DFT results

formula; symmetry; theory; result
cubic Ti6PtTe; Pm-3; DFT-PBEsol; "logarithmically averaged phonon energy ħω_log 21.4 meV; intrinsic London penetration depth 72 nm; ξ_clean 2499 nm; λep⟨(ħω)²⟩ 201 meV²"
tetragonal CaRh2P2; I4/mmm; DFT-PBEsol; "logarithmically averaged phonon energy ħω_log 24.7 meV; intrinsic London penetration depth 80 nm; ξ_clean 161 nm; relative spread of the superconducting gap Δk across the Fermi surface 54 %; λep⟨(ħω)²⟩ 465 meV²; thermodynamic critical field Hc at 0 K 20 mT"
tetragonal CoPdBe2; P4/mmm; DFT-PBEsol; "logarithmically averaged phonon energy ħω_log 28.2 meV; λep⟨(ħω)²⟩ 191 meV²"
tetragonal Ti4Mo3Zn; P4mm; DFT-PBEsol; "logarithmically averaged phonon energy ħω_log 16.3 meV; intrinsic London penetration depth 65 nm; ξ_clean 30 nm; relative spread of the superconducting gap Δk across the Fermi surface 83 %; λep⟨(ħω)²⟩ 327 meV²"
rhombohedral Pd2Bi2Sb; R3m; DFT-PBEsol; "logarithmically averaged phonon energy ħω_log 4.4 meV; intrinsic London penetration depth 51 nm; ξ_clean 303 nm; relative spread of the superconducting gap Δk across the Fermi surface 22 %; λep⟨(ħω)²⟩ 47 meV²"
LiTa2Se4; P-3m1; DFT-PBEsol; "logarithmically averaged phonon energy ħω_log 12.0 meV; intrinsic London penetration depth 97 nm; ξ_clean 115 nm; relative spread of the superconducting gap Δk across the Fermi surface 73 %; λep⟨(ħω)²⟩ 149 meV²"
hexagonal Y5GaAl2Si7; P-6m2; DFT-PBEsol; "logarithmically averaged phonon energy ħω_log 16.1 meV; intrinsic London penetration depth 63 nm; ξ_clean 147 nm; relative spread of the superconducting gap Δk across the Fermi surface 59 %; λep⟨(ħω)²⟩ 353 meV²"
rhombohedral Li3MgSi2; R3m; DFT-PBEsol; "logarithmically averaged phonon energy ħω_log 20.9 meV; λep⟨(ħω)²⟩ 215 meV²"
Zr3Cd2; I4/mmm; DFT-PBEsol; "logarithmically averaged phonon energy ħω_log 13.0 meV; intrinsic London penetration depth 58 nm; ξ_clean 585 nm; λep⟨(ħω)²⟩ 111 meV²; thermodynamic critical field Hc at 0 K 8 mT"
tetragonal BaCu2P2; I4/mmm; DFT-PBEsol; "logarithmically averaged phonon energy ħω_log 14.5 meV; intrinsic London penetration depth 52 nm; ξ_clean 475 nm; relative spread of the superconducting gap Δk across the Fermi surface 55 %; λep⟨(ħω)²⟩ 211 meV²"
trigonal Sc2NH2; P-3m1; DFT-PBEsol; "logarithmically averaged phonon energy ħω_log 44.9 meV; λep⟨(ħω)²⟩ 1220 meV²"
tetragonal SrPdSi3; I4mm; DFT-PBEsol; "logarithmically averaged phonon energy ħω_log 20.8 meV; intrinsic London penetration depth 46 nm; ξ_clean 565 nm; relative spread of the superconducting gap Δk across the Fermi surface 47 %; λep⟨(ħω)²⟩ 325 meV²"